FrLuS2 in P63/mmc was studied in r2SCAN+SOC, where its directional harmonic mean hole mass ⟨1/m<sub>h</sub>*⟩⁻¹ equals 0.599 m_e. the MgLaNi<sub>2</sub>As<sub>2</sub> (10-10) surface in No. 164 (film thickness 10.7 Å) was studied in PBEsol, where its surface energy σ equals 1.53 J m-2.